DFT results

At the DD-PBE0 on HSE06 geometries level, a tantalum-on-gallium substitution in cubic gallium(III) arsenide (charge +1, spin 1/2, about D2d symmetry, nucleus: As with 3 Ga at 2.48 to 2.50 Å and 1 Ta at 2.50 Å, 2.5 Å from the atom with the most spin, mean of 4 alike) (remark: the isotropic part lacks core polarization) shows a ⁷⁵As isotropic hfcc of -36.2 MHz and an axial component T of the As-75 hyperfine tensor (A∥ = a$_{iso}$ + 2T) of -2.94 MHz.